First-principles data

compound & space group & case & theory & remark & result \\
\hline
beta-Si3N4 & P63/m & O on N's site next to a vacancy of Si, charge -3, on the N site with 3 Si at 1.73 Å, atom: Si with 1 O at 1.63 Å and 3 N at 1.72 to 1.75 Å, 1.6 Å from the defect & r2SCAN & - & QTAIM atomic charge of Si in the ground state 3.12 e; change in Si Bader charge relative to the perfect crystal 0.04 e \\
quartz (silica) & P3_221 & pair made of F at the O position and interstitial F (F_O–F_i), defect charge of 0 & r2SCAN & - & Bader effective charge of an individual Si atom at a distance of 4.8 Å from the defect center 3.24 e; Bader effective charge of an individual Si atom at a distance of 4.9 Å from the defect center 3.23 e \\
Si(100)-(2×1) with one OH and one H coadsorbed on each dimer in a non-alternating arrangement along the row & - & surface Si atom (bonded to O and 2 Si, and to O of the adsorbate; 1.4 Å below the adsorbate-free surface's top heavy atom) beside reacted hexafluoroacetylacetone (enol) (inserted into a surface Si-Si bond), at a coverage of 0.85/nm² & r2SCAN on r2SCAN+rVV10 geometries & other products may be lower & Q_Bader of Si (ground state) 1.63 e; Si Bader charge (core-hole state, incl. hole charge) 0.85 e \\
clean NiSi(010) slab (Miller indices referred to the Pnma cell with b shortest) & - & surface Si atom (bonded to 4 Ni and Si, and to I of the adsorbate; 0.1 Å above the adsorbate-free surface's top heavy atom) beside reacted HI (split into I (on Si) and H (on Si)), at a coverage of 0.89/nm² & r2SCAN on r2SCAN+rVV10 geometries & the thin slab distorts; the surface is metastable, as it has a lower form; other products may be lower & Q_Bader of Si (ground state) 0.61 e; Si Bader charge (core-hole state, incl. hole charge) -0.27 e \\